First-principles data

vdW-DF2 gives the (101̄0) facet of rhombohedral intermetallic Pd₅Ni in R32 (slab thickness = 4.0 Å) (remark: doubtful: it includes the strain energy of another functional's geometry) a specific surface energy of 1.21 J/m2.

PET-MAD-S 1.6 (machine-learned potential) predicts that the (100) facet of tetragonal hafnium tantalum silicide HfTaSi in P4/nmm (slab thickness = 9.5 Å) has a specific surface energy of 2.53 J/m2.